NiSi in Pmmn, under uniaxial strain of +1% in the [010] direction / WC / density of states within about 0.2 eV of the Fermi energy 0.273 states/eV per atom / average Fermi velocity 5.834 10⁵ m/s
NiAuMg2 in P4/mmm / revPBE / density of states within about 0.2 eV of the Fermi energy 0.448 states/eV per atom / average Fermi velocity 6.681 10⁵ m/s
CdMn3Te4 in P-3m1 / GGA-PBE (remark: doubtful) / density of states within about 0.2 eV of the Fermi energy 0.188 states/eV per atom / spin polarization P close to the Fermi level 12.05 %
Pb2CoZnS4 in P4/mmm / GGA-PBEsol / density of states within about 0.2 eV of the Fermi energy 0.581 states/eV per atom / spin polarization P close to the Fermi level -75.66 % / maximum atom-resolved spin moment 1.417 Bohr magnetons
HfTaGeO6 in Imm2, 15 GPa / r²SCAN / density of states within about 0.2 eV of the Fermi energy 0.093 states/eV per atom
TiGe in R-3m / r²SCAN / density of states within about 0.2 eV of the Fermi energy 0.839 states/eV per atom / average Fermi velocity 3.897 10⁵ m/s
HfZrTaS6, isolated sheet, biaxial in-plane strain ε = +3% / GGA-PBE / density of states within about 0.2 eV of the Fermi energy 0.407 states/eV per atom / elastic strain energy 18.61 meV per atom / mean in-plane stress (σxx + σyy)/2 (negative in compression) 2.589 N/m
SnGePb4 in P3m1, 1.5 GPa / PBE+D3(BJ) / density of states within about 0.2 eV of the Fermi energy 0.206 states/eV per atom
SnCuO2 in P4mm / GGA-PBE / density of states within about 0.2 eV of the Fermi energy 0.429 states/eV per atom / average Fermi velocity 3.312 10⁵ m/s
VWSe4, isolated sheet, fixed NbWSe4 cell / WC / density of states within about 0.2 eV of the Fermi energy 0.627 states/eV per atom
WTiSe4, isolated sheet / GGA-PBE / density of states within about 0.2 eV of the Fermi energy 0.515 states/eV per atom
AgAu2Pt in F-43m / RPBE / density of states within about 0.2 eV of the Fermi energy 0.336 states/eV per atom / average Fermi velocity 8.666 10⁵ m/s
VTi3Si4 in Pmmm, +1% biaxial strain parallel to (001), zero out-of-plane strain / GGA-PBE / density of states within about 0.2 eV of the Fermi energy 0.646 states/eV per atom
NbC in F-43m, under uniaxial strain of -0.75% in the [111] direction / GGA-PBEsol / density of states within about 0.2 eV of the Fermi energy 0.487 states/eV per atom / average Fermi velocity 5.461 10⁵ m/s / elastic strain energy 0.496 meV per atom / longitudinal stress in uniaxial tension (+) or compression (−) -1.471 GPa
Ti3GaN4 in Pm-3m, fixed ScTi3N4 cell / LDA / density of states within about 0.2 eV of the Fermi energy 0.466 states/eV per atom
ScGa3C3 in P-6m2 / r²SCAN / density of states within about 0.2 eV of the Fermi energy 0.547 states/eV per atom
W7Mo in C2/m / optB88-vdW / density of states within about 0.2 eV of the Fermi energy 0.505 states/eV per atom
PdCuAuBi in F-43m, 5 GPa / r²SCAN / density of states within about 0.2 eV of the Fermi energy 0.263 states/eV per atom / average Fermi velocity 8.668 10⁵ m/s
CoNiGeSi in P4mm, (100) biaxial strain, ε = -1.5% / RPBE / density of states within about 0.2 eV of the Fermi energy 0.504 states/eV per atom / average Fermi velocity 3.336 10⁵ m/s
3R-NbS2 in R3m / r²SCAN / density of states within about 0.2 eV of the Fermi energy 0.847 states/eV per atom / average Fermi velocity 2.443 10⁵ m/s
ZrNiSn in P-62m, fixed ZrNiAl cell / r²SCAN / density of states within about 0.2 eV of the Fermi energy 0.772 states/eV per atom
W2C in P-31m / GGA-PBE / density of states within about 0.2 eV of the Fermi energy 0.575 states/eV per atom
La2Ni2GaAs in Imm2, +1.5% biaxial strain in the (001) plane, other dimensions held / GGA-PBEsol / density of states within about 0.2 eV of the Fermi energy 0.644 states/eV per atom / elastic strain energy 5.114 meV per atom / average in-plane normal stress (+ tensile, − compressive) 2.783 GPa
W3Mo4 in R3m / GGA-PBE / density of states within about 0.2 eV of the Fermi energy 0.543 states/eV per atom
HfN in P63/mmc, at 10 GPa / GGA-PBEsol / density of states within about 0.2 eV of the Fermi energy 0.244 states/eV per atom
rocksalt TaC / SCAN / density of states within about 0.2 eV of the Fermi energy 0.300 states/eV per atom / average Fermi velocity 10.06 10⁵ m/s
PdAuSn2 in P-3m1, +1.5% [0001] uniaxial strain, lateral dimensions fixed / revPBE / density of states within about 0.2 eV of the Fermi energy 0.374 states/eV per atom / average Fermi velocity 9.167 10⁵ m/s
HfSeN2S in I-4m2 / LDA / density of states within about 0.2 eV of the Fermi energy 0.530 states/eV per atom
CaPb2 in P63/mmc / GGA-PBE / density of states within about 0.2 eV of the Fermi energy 0.422 states/eV per atom
Pt2Ni2Ga3Al3 in Pm, +3% biaxial strain in the (001) plane / RPBE / density of states within about 0.2 eV of the Fermi energy 0.242 states/eV per atom / elastic strain energy 19.71 meV per atom / average in-plane normal stress (+ tensile, − compressive) 6.350 GPa
InBNBi in Cm / r²SCAN+rVV10 / density of states within about 0.2 eV of the Fermi energy 0.317 states/eV per atom / average Fermi velocity 7.216 10⁵ m/s
Cu2CdSnO4 in P-3m1, 16 GPa / LDA (VWN) / density of states within about 0.2 eV of the Fermi energy 0.470 states/eV per atom / maximum atom-resolved spin moment 0.000 Bohr magnetons